First-principles data

formula, symmetry, method, incompressibility [GPa]
ordered Zn0.5Hg0.5S, I-42d, optB88-vdW, 61
Rb2 Se2 Zn1, Ibam, MACE-MPA-0+D3(BJ) (machine-learned potential), 23
ordered Sc0.5Al0.5N, P-3m1, PET-OMAD-S (machine-learned potential), 220
LiIn4F5, I4/m, SevenNet-0+D3(BJ) (machine-learned potential), 41
Mo6 Nb3 W1, Amm2, PET-OMat-S (machine-learned potential), 233
Cu2 Mo1, I4/mmm, PET-OMat-S (machine-learned potential), 170
Cr8 Mo1, I4/mmm, PET-OMat-S (machine-learned potential), 207
Nb1 Ta2 W3, P2/m, GGA-PBEsol, 259
As1 In4 N1 P2, Pmm2, PET-OMAD-S (machine-learned potential), 71
Cu2 Mg1 Sr1, P63/mmc, GGA-PBEsol, 43
PbZnSSe, P3m1, GGA-PBEsol, 54
Li1 Nb1 O8 Ta2, Cm, GGA-PBEsol, 126
As2 Ba2 O7, Imma, GGA-PBEsol, 138
Al2 Ru3 W1, P4/mmm, PET-OMat-S (machine-learned potential), 220
Cu1 Nb2 Sb3, P-4m2, PET-OMat-S (machine-learned potential), 111
Pb4Ta2O9, P63/m, MACE-MPA-0 (machine-learned potential), 88